Computed values

Q: What does optB88-vdW//rev-vdW-DF2 give for the reaction MoH2Cp2* → MoH2(cyclo[CCHCHCHCH])(Cp)* + H* on Mo(110) precovered with 11.4 O per nm² (1.75 nm² cell) (remark: the same calculation in rev-vdW-DF2 missed its lab check on clean surfaces' barriers; the layer has a lower arrangement that the search missed; the barrier may be far too high, as the path may not begin at the reactant's lowest pose; the layer rearranges into a higher form than its reference, and a lower one may exist)?
A: The activation energy from the adsorbed reactant is 1.15 eV and the Ea,app (from the gas-phase reactant) is -0.67 eV.

Task: estimate the HSE06-D3(BJ)//r2SCAN+rVV10 result for the reaction O-H* + MoO2Cl2 → O-MoOCl2(OH)* at a full inhibitor layer of acetic acid (bound by AcOH + OH* → C2H3O2* + H2O; 3.9 per nm²), less one molecule per cell, on amorphous Ta2O5 film surface with an areal OH density of 4.7/nm² (1.27 nm² periodic slab model) (remark: not checked against measurements; one patch of a glass that a learned potential made; other bonds change too; the slab has a lower form).
Answer: ΔEr for forming the adsorbed products from the non-interacting reactants -1.18 eV